HSE gives B on Si's site with added H near the interface of pseudomorphic Si0.75Ge0.25 on Si(001) (depth in Si = 3.4 Å, relative to interface 1) (remark: one site in one model; the passivant doesn't stay bonded at the defect; this method missed its lab check) an A_iso(1H) of the atom with the highest spin population, q = -1 of 517.8 MHz.